Computed values

DLPNO-CCSD(T)/CBS//B3LYP-D4 plus ωB97M-V/SMD solvation run on aqueous-phase oxidation of SiH(SiH₃)₂-SiH₃ (a model cluster for silicon) by HO₂⁻ at the Si-Si bond, reactants plus 2 explicit H2O, etchant conc. 1 M, multistep oxidative route (remark: this method missed its lab check) finished: Gibbs free energy of activation ΔG‡ at 25 °C for the greatest climb from the reactants or any previously reached minimum = 47.5 kJ mol⁻¹, log10 of the pseudo-first-order Eyring rate constant per bond in s⁻¹ at 25 °C and 1 mol/L etchant = 4.5
PBE0-D3(BJ)/SMD//B3LYP-D4 run on the aqueous cleavage of the Si-H bond of SiH2(GeH3)-H (a cluster model of SiGe) by water (helped by NH3), 3 further explicit waters, etchant at 1 mol/L, associative path (remark: this method missed its lab check) finished: Gibbs free energy of activation ΔG‡ at 25 °C for the greatest climb from the reactants or any previously reached minimum = 85.0 kJ mol⁻¹, log10 of the pseudo-first-order Eyring rate constant per bond in s⁻¹ at 25 °C and 1 mol/L etchant = -2.1
PBE0-D3(BJ)/SMD//B3LYP-D4 run on rupture of the Si-O bond between SiF₃ and OAl(OH)₃ in the monoanionic Al silicate cluster by the OH⁻ anion in water, 3 extra explicit H2O, [etchant] = 1 M, associative alternative to the lowest pathway found (remark: this method missed its lab check; continuum solvation is poor at so high a charge; the metal has fewer neighbors than in many solids, so may react far more easily than its film; the metal may hold too few waters; forms with a further bridge, which can be much lower, were left out) finished: Gibbs free energy of activation ΔG‡ at 25 °C for the greatest climb from the reactants or any previously reached minimum = 74.8 kJ mol⁻¹
ωB97M-V/C-PCM//B3LYP-D4 run on the aqueous oxidation of the Ge-Ge bond of GeH(OH)2-GeH3 (a cluster model of germanium) by H2O2 with F⁻, 3 further explicit waters, etchant at 1 mol/L, its parts already together, multistep oxidation (remark: this method missed its lab check; ωB97M-V's barriers for Ge and SiGe are far above those from measured etch rates) finished: Gibbs free energy of activation ΔG‡ at 25 °C for the greatest climb from the reactants or any previously reached minimum = 113.1 kJ mol⁻¹, decadic logarithm of the Eyring–Polanyi rate per bond in s⁻¹ at 25 °C with the pre-formed etchant complex at 1 mol dm⁻³ = -7.0
r2SCAN-D4/SMD//B3LYP-D4 run on the aqueous cleavage of the Al-N bond of AlF2(H2O)-NHAl(OH)2(H2O) (a cluster model of AlN) by HF2⁻, 3 further explicit waters, etchant at 1 mol/L, a path on which the metal first binds the new group (remark: this method missed its lab check; the metal has fewer neighbors than in many solids, so may react far more easily than its film; the metal may hold too few waters; ωB97M-V's barriers on metals are below measured ones; forms with a further bridge, which can be much lower, were left out) finished: Gibbs free energy of activation ΔG‡ at 25 °C for the greatest climb from the reactants or any previously reached minimum = 34.9 kJ mol⁻¹, log10 of the pseudo-first-order Eyring rate constant per bond in s⁻¹ at 25 °C and 1 mol/L etchant = 6.7
r2SCAN-D4/SMD//B3LYP-D4 run on Sn–O bond cleavage in Sn(OH)₃-OSn(OH)₃ (a cluster model of SnO₂) by HF₂⁻ in aqueous solution, microsolvated by 4 extra waters, 1 mol/L etchant, metal binds the entering ligand first (remark: this method missed its lab check; the metal has fewer neighbors than in many solids, so may react far more easily than its film; the metal may hold too few waters; ωB97M-V's barriers on metals are below measured ones; forms with a further bridge, which can be much lower, were left out) finished: Gibbs free energy of activation ΔG‡ at 25 °C for the greatest climb from the reactants or any previously reached minimum = 55.1 kJ mol⁻¹, log10 of the pseudo-first-order Eyring rate constant per bond in s⁻¹ at 25 °C and 1 mol/L etchant = 3.1
PBE0-D3(BJ)/SMD//B3LYP-D4 run on the aqueous cleavage of the Si-Si bond of SiF3-Si(SiH3)(GeH3)2 (a cluster model of SiGe) by water, 3 further explicit waters, in pure water, associative path (remark: this method missed its lab check) finished: Gibbs free energy of activation ΔG‡ at 25 °C for the greatest climb from the reactants or any previously reached minimum = 71.3 kJ mol⁻¹, log10 of the Eyring rate constant per bond (s⁻¹) in pure water at 25 °C = 0.3
ωB97M-V/SMD//B3LYP-D4 run on hydrolytic W–N bond scission by H2O in aqueous solution (oxidised tungsten nitride surface modelled as a WO₂(OH)-NHWO₂OH cluster), model with 3 extra explicit waters, bond hydrolysis in pure water (remark: this method missed its lab check; the metal has fewer neighbors than in many solids, so may react far more easily than its film; the metal may hold too few waters; ωB97M-V's barriers on metals are below measured ones; forms with a further bridge, which can be much lower, were left out) finished: Gibbs free energy of activation ΔG‡ at 25 °C for the greatest climb from the reactants or any previously reached minimum = 26.9 kJ mol⁻¹, log10 of the Eyring rate constant per bond (s⁻¹) in pure water at 25 °C = 8.1
PBE0-D3(BJ)/SMD//B3LYP-D4 run on reaction in which HCl cleaves the Ti–N bond of TiF₃-NHTi(OH)₃, a model fragment of an oxidised titanium nitride surface, in an aqueous medium, with 3 extra waters treated explicitly, 1 mol L⁻¹ preassembled etchant, metal first coordinates the incoming group (remark: this method missed its lab check; the metal has fewer neighbors than in many solids, so may react far more easily than its film; the metal may hold too few waters; ωB97M-V's barriers on metals are below measured ones; forms with a further bridge, which can be much lower, were left out) finished: Gibbs free energy of activation ΔG‡ at 25 °C for the greatest climb from the reactants or any previously reached minimum = 41.6 kJ mol⁻¹, decadic logarithm of the Eyring–Polanyi rate per bond in s⁻¹ at 25 °C with the pre-formed etchant complex at 1 mol dm⁻³ = 5.5
r2SCAN-D4/SMD//B3LYP-D4 run on Ga–N bond cleavage in GaCl₂(H₂O)-NH₂ (a cluster model of GaN) by H₃PO₄ in aqueous solution, microsolvated by 3 extra waters, 1 mol/L etchant, metal binds the entering ligand first (remark: this method missed its lab check; the metal has fewer neighbors than in many solids, so may react far more easily than its film; the metal may hold too few waters; ωB97M-V's barriers on metals are below measured ones) finished: Gibbs free energy of activation ΔG‡ at 25 °C for the greatest climb from the reactants or any previously reached minimum = 44.9 kJ mol⁻¹, log10 of the pseudo-first-order Eyring rate constant per bond in s⁻¹ at 25 °C and 1 mol/L etchant = 4.9
ωB97M-V/SMD//B3LYP-D4 run on aqueous-phase oxidation of SiH₂(SiH₃)-SiH₃ (a model cluster for silicon) by HO₂⁻ at the Si-Si bond, 1 further explicit water, etchant at 1 mol/L, an alternative to the lowest path found, multistep oxidation (remark: this method missed its lab check; with so few waters the barrier may be far off) finished: Gibbs free energy of activation ΔG‡ at 25 °C for the greatest climb from the reactants or any previously reached minimum = 46.3 kJ mol⁻¹
LC-ωPBE-D3(BJ)/SMD//B3LYP-D4 run on acid hydrolysis of the Si–N bond in the SiCN cluster model SiF₃-NHSi(CH₃)₃ by aqueous H₃O⁺, explicit solvation by 3 further H2O, 1 mol dm⁻³ etchant, by an associative mechanism (remark: this method missed its lab check; probably too high, as the hydronium must stay beside the bond; ωB97M-V's Si-N barriers are far below those from measured etch rates) finished: overall free-energy barrier ΔG‡ (25 °C, largest climb from the reactants or any earlier minimum, even an off-pathway one) = 59.7 kJ mol⁻¹, log10 of the pseudo-first-order Eyring rate constant per bond in s⁻¹ at 25 °C and 1 mol/L etchant = 2.3